Formula; Symmetry; Method; Remark; Electron band mass [m_0]
AsBGaN; #187; DFT (LDA); doubtful: the gap is so narrow that the bands may be inverted; 0.10
GeMgNP; #24; DFT-PBEsol; -; 0.12